Simulation summary

Task: estimate the DFT (PBEsol) result for a 2-atom In cluster on bare wurtzite ZnO(10-10) (lowest form found, unreacted with the surface) (remark: the same calculation in r2SCAN+rVV10 missed its lab check).
Answer: energy gain per atom on clustering of isolated adatoms (positive if clustering is favorable) -0.25 eV, energy required to detach a single atom from the cluster onto the bare surface as an isolated adatom -0.51 eV and cohesive energy per atom of the adsorbed cluster, including its bonding to the surface, vs. free atoms (positive = bound) 2.20 eV

Task: estimate the rev-vdW-DF2 result for an adsorbed In2 cluster on the basal plane of monolayer 1T-PtSe2 (lowest-energy structure found, unreacted with the surface) (remark: the same calculation in r2SCAN+rVV10 missed its lab check).
Answer: energy gain per atom on clustering of isolated adatoms (positive if clustering is favorable) -0.02 eV, energy required to detach a single atom from the cluster onto the bare surface as an isolated adatom -0.03 eV and cohesive energy per atom of the adsorbed cluster, including its bonding to the surface, vs. free atoms (positive = bound) 1.80 eV

Q: What does DFT (PBEsol) give for a cluster of 4 Bi atoms on adsorbate-free Ge(100) in the p(2×2) buckled-dimer reconstruction (lowest-energy structure found, unreacted with the surface) (remark: the same calculation in r2SCAN+rVV10 missed its lab check; may include a change of the surface itself)?
A: The energy gain per atom on clustering of isolated adatoms (positive if clustering is favorable) is 0.58 eV and the energy required to detach a single atom from the cluster onto the bare surface as an isolated adatom is 1.08 eV.

Q: What does HSE06+D3(BJ)//r²SCAN+rVV10 give for Nb_4 cluster on the clean MgO(100) surface (lowest-energy structure found, unreacted with the surface) (remark: the same calculation in r2SCAN+rVV10 missed its lab check)?
A: The energy gain per atom on clustering of isolated adatoms (positive if clustering is favorable) is 2.38 eV, the cohesive energy per atom of the adsorbed cluster, including its bonding to the surface, vs. free atoms (positive = bound) is 4.20 eV and the energy to split into supported clusters of 2 and 2 atoms is 3.47 eV.

Q: What does DFT (PBEsol) give for a cluster of 2 In atoms on α-cristobalite SiO2(101) terminated by 2.4 OSi(CH3)3 and 2.4 OH groups per square nanometer (lowest-energy structure found, unreacted with the surface) (remark: the same calculation in r2SCAN+rVV10 missed its lab check; an atom lies within the surface; includes the cost of raising sunken adatoms to the surface)?
A: The energy gain per atom on clustering of isolated adatoms (positive if clustering is favorable) is 0.36 eV and the energy required to detach a single atom from the cluster onto the bare surface as an isolated adatom is 0.72 eV.

Task: estimate the DFT (PBEsol) result for a 4-atom Re cluster on a free monolayer of MoS2, with one top S in 16 missing (lowest form found, unreacted with the surface) (remark: the same calculation in r2SCAN+rVV10 missed its lab check; each separated part has a vacancy of its own; rests on an intact structure that is metastable against reacting with the surface).
Answer: energy gain per atom on clustering of isolated adatoms (positive if clustering is favorable) 1.00 eV, energy required to detach a single atom from the cluster onto the bare surface as an isolated adatom 2.63 eV and energy to split into supported clusters of 2 and 2 atoms 2.65 eV

Q: What does DFT (PBEsol) give for 4-atom Mg cluster on the Ti(0001) surface (lowest-energy structure found, unreacted with the surface) (remark: the same calculation in r2SCAN+rVV10 missed its lab check; a larger cell may hold a lower, longer shape; the program warned about an electronic state; the slab's magnetism may be an artefact)?
A: The energy gain per atom on clustering of isolated adatoms (positive if clustering is favorable) is 0.03 eV, the energy required to detach a single atom from the cluster onto the bare surface as an isolated adatom is 0.01 eV, the formation energy per atom relative to the bulk metal is -0.45 eV, the cohesive energy per atom of the adsorbed cluster, including its bonding to the surface, vs. free atoms (positive = bound) is 2.17 eV and the energy to split into supported clusters of 2 and 2 atoms is 0.06 eV.

Task: estimate the r²SCAN+rVV10 result for the clean distorted cubic TaN(100) surface with an adsorbed Ti_2 cluster (lowest-energy structure found, unreacted with the surface) (remark: this method missed its lab check; the intact adatom is only metastable; rests on an intact structure that is metastable against reacting with the surface; the slab's magnetism may be an artefact; a soft, vacancy-free slab, unlike the real crystal).
Answer: energy gain per atom on clustering of isolated adatoms (positive if clustering is favorable) 0.44 eV and energy required to detach a single atom from the cluster onto the bare surface as an isolated adatom 0.87 eV

Q: What does RPBE give for 2-atom Mn cluster on the Ir(111) surface (lowest-energy structure found, unreacted with the surface) (remark: the same calculation in r2SCAN+rVV10 missed its lab check)?
A: The energy gain per atom on clustering of isolated adatoms (positive if clustering is favorable) is -0.01 eV, the energy required to detach a single atom from the cluster onto the bare surface as an isolated adatom is -0.02 eV and the cohesive energy per atom of the adsorbed cluster, including its bonding to the surface, vs. free atoms (positive = bound) is 3.28 eV.

Q: What does DFT (PBEsol) give for Re_4 cluster on the clean TiC(100) surface (lowest-energy structure found, unreacted with the surface) (remark: the same calculation in r2SCAN+rVV10 missed its lab check)?
A: The energy gain per atom on clustering of isolated adatoms (positive if clustering is favorable) is 1.48 eV, the energy required to detach a single atom from the cluster onto the bare surface as an isolated adatom is 3.59 eV, the formation energy per atom relative to the bulk metal is 1.80 eV, the cohesive energy per atom of the adsorbed cluster, including its bonding to the surface, vs. free atoms (positive = bound) is 6.99 eV and the energy to split into supported clusters of 2 and 2 atoms is 4.53 eV.

Task: estimate the HSE06+D3(BJ)//r²SCAN+rVV10 result for an adsorbed Al2 cluster on the basal plane of monolayer 1T-SnS2 (lowest-energy structure found, unreacted with the surface) (remark: the same calculation in r2SCAN+rVV10 missed its lab check; the intact adatom is only metastable; rests on an intact structure that is metastable against reacting with the surface; the program warned about an electronic state).
Answer: energy gain per atom on clustering of isolated adatoms (positive if clustering is favorable) 0.14 eV and energy required to detach a single atom from the cluster onto the bare surface as an isolated adatom 0.28 eV

Q: What does r²SCAN+rVV10 give for Fe_2 cluster on the clean RuAl(110) surface (lowest-energy structure found, unreacted with the surface) (remark: this method missed its lab check; the program warned about an electronic state; the slab's magnetism may be an artefact; its magnetic state differs between methods)?
A: The energy gain per atom on clustering of isolated adatoms (positive if clustering is favorable) is 0.07 eV, the energy required to detach a single atom from the cluster onto the bare surface as an isolated adatom is 0.14 eV, the formation energy per atom relative to the bulk metal is 0.65 eV and the cohesive energy per atom of the adsorbed cluster, including its bonding to the surface, vs. free atoms (positive = bound) is 4.23 eV.

Q: What does rev-vdW-DF2 give for Bi_6 on hydroxylated monoclinic HfO2(-111), terminal OH density 2.3 nm⁻², bridging OH density 2.3 nm⁻² (lowest-energy structure found, unreacted with the surface) (remark: the same calculation in r2SCAN+rVV10 missed its lab check)?
A: The energy gain per atom on clustering of isolated adatoms (positive if clustering is favorable) is 1.57 eV, the energy required to detach a single atom from the cluster onto the bare surface as an isolated adatom is 1.92 eV, the cohesive energy per atom of the adsorbed cluster, including its bonding to the surface, vs. free atoms (positive = bound) is 2.38 eV, the energy to split into supported clusters of 4 and 2 atoms is 0.74 eV and the energy to split into supported clusters of 3 and 3 atoms is 1.73 eV.

Task: estimate the RPBE result for Sb_3 cluster on the clean W-terminated WC(0001) surface (lowest-energy structure found, unreacted with the surface) (remark: the same calculation in r2SCAN+rVV10 missed its lab check).
Answer: energy gain per atom on clustering of isolated adatoms (positive if clustering is favorable) 0.06 eV, energy required to detach a single atom from the cluster onto the bare surface as an isolated adatom 0.22 eV and cohesive energy per atom of the adsorbed cluster, including its bonding to the surface, vs. free atoms (positive = bound) 3.91 eV

Task: estimate the DFT (PBEsol) result for Sn_6 cluster on 1L-MoSe2 (lowest-energy structure found, unreacted with the surface) (remark: the same calculation in r2SCAN+rVV10 missed its lab check).
Answer: energy gain per atom on clustering of isolated adatoms (positive if clustering is favorable) 1.85 eV, energy required to detach a single atom from the cluster onto the bare surface as an isolated adatom 2.60 eV, energy to split into supported clusters of 4 and 2 atoms 3.05 eV and energy to split into supported clusters of 3 and 3 atoms 3.27 eV

Task: estimate the RPBE result for Fe_2 on F-terminated TiN(111), F filling every site of the next N layer (lowest-energy structure found, unreacted with the surface) (remark: the same calculation in r2SCAN+rVV10 missed its lab check; rests on an intact structure that is metastable against reacting with the surface; a cluster changed between flat and heaped in this method; an idealized termination).
Answer: energy gain per atom on clustering of isolated adatoms (positive if clustering is favorable) 0.83 eV, energy required to detach a single atom from the cluster onto the bare surface as an isolated adatom 1.66 eV, formation energy per atom relative to the bulk metal 3.09 eV and cohesive energy per atom of the adsorbed cluster, including its bonding to the surface, vs. free atoms (positive = bound) 1.18 eV